Calculated properties

Q: What does r2SCAN meta-GGA give for the (100) surface of Sr2CaAg2 (P4/mbm) (ending in half a plane of Ca over Ag)?
A: The work function is 2.72 eV.

Task: estimate the r2SCAN meta-GGA result for a (001) slab of GaIn9Ca2 (P4/mmm, no. 123) (terminated by InGa over 2 In).
Answer: work function 4.12 eV

Task: estimate the r2SCAN meta-GGA result for a (111) slab of rock-salt PaN (terminated by Pa over N).
Answer: work function 3.14 eV

Task: estimate the r2SCAN meta-GGA result for a (001) slab of Ga2Co3Ge2 (Immm, no. 71) (terminated by a half layer of Co over Ga).
Answer: work function 4.24 eV

Q: What does r2SCAN meta-GGA give for the (001) surface of Y2CuGe6 (Amm2) (ending in 2 Ge over 2 Ge and Cu)?
A: The work function is 4.41 eV.

Task: estimate the r2SCAN meta-GGA result for a (100) slab of C15 Mg2Th (terminated by a half layer of Mg over Th).
Answer: work function 3.39 eV

Task: estimate the r2SCAN meta-GGA result for the (001) surface of FeNiAl2 (P4/mmm) (ending in 2 Al over FeNi).
Answer: work function 3.51 eV

Task: estimate the r2SCAN meta-GGA result for a (111) slab of AlCoMn2 (F-43m, no. 216) (terminated by Mn over Co).
Answer: work function 3.61 eV